r2SCAN+U run on Mn2Fe3Cr(PO4)6 [P1] finished: logarithmic volume derivative of the magnetic moment = 0.17, K = 132 GPa
DFT-r2SCAN run on Zr5Fe4Ag [P4/mmm] finished: logarithmic volume derivative of the magnetic moment = 2.62, K = 119 GPa
DFT-r2SCAN run on Co5Ni7 [Cmmm] finished: logarithmic volume derivative of the magnetic moment = 0.51, K = 222 GPa
DFT-r2SCAN run on ScMgSb [P4/nmm] finished: logarithmic volume derivative of the magnetic moment = -0.46, K = 53.2 GPa
r2SCAN+rVV10 run on Ba2Sc2Bi2S [I4/mmm] finished: logarithmic volume derivative of the magnetic moment = 2.10, K = 43.4 GPa
DFT-r2SCAN run on Sr3InTi2O9 [P-3m1] finished: logarithmic volume derivative of the magnetic moment = 0.41, K = 157 GPa
DFT-r2SCAN run on BaNiRuP2 [I-4m2] finished: logarithmic volume derivative of the magnetic moment = 5.37, K = 86.2 GPa
DFT-r2SCAN run on Ta2Co3Au2 [R-3m] finished: logarithmic volume derivative of the magnetic moment = 2.58, K = 174 GPa
DFT-r2SCAN run on La2MnAu3Ge4 [P-4m2] finished: logarithmic volume derivative of the magnetic moment = 0.30, K = 98.3 GPa
DFT-r2SCAN run on EuPdSi [P213] finished: logarithmic volume derivative of the magnetic moment = 0.04, K = 80.8 GPa
DFT-r2SCAN run on CuPt2RhO6 [Cmmm] finished: logarithmic volume derivative of the magnetic moment = 0.37, K = 213 GPa
DFT-r2SCAN run on Hf2FePd9 [P4/mmm] finished: logarithmic volume derivative of the magnetic moment = 0.15, K = 190 GPa
DFT-r2SCAN run on NbCrSi [P-62m] finished: logarithmic volume derivative of the magnetic moment = 1.84, K = 172 GPa
DFT-r2SCAN run on HfTi3Mn2 [P4/mmm] finished: logarithmic volume derivative of the magnetic moment = 2.23, K = 78.3 GPa
DFT-r2SCAN run on V3Cu2 [I4/mmm] finished: logarithmic volume derivative of the magnetic moment = 4.05, K = 153 GPa
DFT-r2SCAN run on MnFe2Ru [I4/mmm] finished: logarithmic volume derivative of the magnetic moment = 1.02, K = 155 GPa